Calculated properties

CsZnBr3 (C2/m) was studied in DFT-LDA (remark: doubtful: it relaxed to a cell whose proportions differ from the given one's by over 8%), where its volume equals 31.2 Å³/atom.